First-principles data

Ba₂YF₇ (space group P2₁/c), at T = 300 K by DFT (r2SCAN) -> median heat-carrier MFP 18 nm, median group velocity of heat-carrying phonons 2.3 km s⁻¹, median relaxation time of heat-carrying phonons 5.5 ps
FePS (space group Pmn21), at 300 K by DFT (r2SCAN) -> median heat-carrier MFP 50 nm, median group velocity of heat-carrying phonons 4.0 km s⁻¹, median relaxation time of heat-carrying phonons 13 ps
Sr₅As₂OSe (space group Cmc2₁), at T = 300 K by r²SCAN+rVV10 -> median heat-carrier MFP 11 nm, median group velocity of heat-carrying phonons 1.8 km s⁻¹, median relaxation time of heat-carrying phonons 6.0 ps
Tm₃Au₃Sb₄ (space group I4̄3d), at T = 600 K by DFT (r2SCAN) -> median heat-carrier MFP 20 nm, median group velocity of heat-carrying phonons 1.7 km s⁻¹, median relaxation time of heat-carrying phonons 11 ps
GaRuF₆ (space group R3̄), at T = 600 K by DFT (r2SCAN) -> median heat-carrier MFP 14 nm, median group velocity of heat-carrying phonons 3.6 km s⁻¹, median relaxation time of heat-carrying phonons 3.9 ps
strontium chromate (space group I4₁/a), at T = 300 K by DFT (r2SCAN) -> median heat-carrier MFP 7.8 nm, median group velocity of heat-carrying phonons 2.4 km s⁻¹, median relaxation time of heat-carrying phonons 3.1 ps
terbium metaborate (space group Pbcn), at T = 300 K by DFT (r2SCAN) -> median heat-carrier MFP 18 nm, median group velocity of heat-carrying phonons 3.0 km s⁻¹, median relaxation time of heat-carrying phonons 6.3 ps
B11 TiAg (space group P4/nmm), at T = 600 K by DFT (r2SCAN) -> median heat-carrier MFP 4.0 nm, median group velocity of heat-carrying phonons 2.4 km s⁻¹, median relaxation time of heat-carrying phonons 1.7 ps
Ba4Mn3TiO12 (space group R-3m), at 300 K by r²SCAN+U -> median heat-carrier MFP 45 nm, median group velocity of heat-carrying phonons 3.0 km s⁻¹, median relaxation time of heat-carrying phonons 13 ps
SrAlSiN₃ (space group P2₁), at T = 600 K by DFT (r2SCAN) -> median heat-carrier MFP 92 nm, median group velocity of heat-carrying phonons 4.3 km s⁻¹, median relaxation time of heat-carrying phonons 15 ps
SrCoGe₂O₆ (space group C2/c), at T = 600 K by r²SCAN+U -> median heat-carrier MFP 15 nm, median group velocity of heat-carrying phonons 2.8 km s⁻¹, median relaxation time of heat-carrying phonons 4.8 ps
CaMgSn (space group P-62m), at 600 K by DFT (r2SCAN) -> median heat-carrier MFP 22 nm, median group velocity of heat-carrying phonons 2.7 km s⁻¹, median relaxation time of heat-carrying phonons 6.7 ps
Ag₃P₁₁ (space group Cm), at T = 300 K by DFT (r2SCAN) -> median heat-carrier MFP 97 nm, median group velocity of heat-carrying phonons 2.6 km s⁻¹, median relaxation time of heat-carrying phonons 33 ps
La3CuSiS7 (space group P63), at 300 K by DFT (r2SCAN) -> median heat-carrier MFP 51 nm, median group velocity of heat-carrying phonons 2.5 km s⁻¹, median relaxation time of heat-carrying phonons 20 ps
beta-iron tetraphosphide (space group C2/c), at T = 300 K by DFT (r2SCAN) -> median heat-carrier MFP 120 nm, median group velocity of heat-carrying phonons 4.6 km s⁻¹, median relaxation time of heat-carrying phonons 24 ps
benitoite-type BaTiSi₃O₉, at T = 300 K by DFT (r2SCAN) -> median heat-carrier MFP 8.1 nm, median group velocity of heat-carrying phonons 2.7 km s⁻¹, median relaxation time of heat-carrying phonons 3.3 ps